* amorphous HfO2 with 6.7 F/nm², ligand transfer F* + Hhfac → hfac* + HF, which hands hfac to a top Hf atom (originally bonded to 5 F and 1 O), 1.19 nm² cell: r²SCAN+rVV10 (remark: one patch of a glass that a learned potential made; the surface is metastable, as it has a lower form) new oxygen–hafnium bond length in the product 2.21 Å